First-principles data

Co₃Ta in P6₃/mmc, (0001) slab, 8.2 Å film by HSEsol → density of states within about 0.2 eV of the Fermi level 0.189 states/eV per atom, spin polarisation near the Fermi level -20.39 %, largest spin moment on one atom 1.586 μB
Co₄TaSc₃ in P4/mmm, substitutional iron on the cobalt site (Fe(Co)) (8-fold site), 1 in 16 by DFT (PBEsol) → lattice constant a 3.065 Å, lattice constant c 12.36 Å, mean distance from the doped site to its 8 nearest neighbours 2.649 Å, change in volume per atom -0.212 %
Cd₃Zn₃NiMn in Amm2 by PET-OMat-S (machine-learned potential) → bulk modulus 48 GPa
MgTiNb2O8 in C2, neutral O vacancy (site 4 of 4), 24-atom cell, from the pure elements by DFT (PBEsol) → formation energy 4.9 eV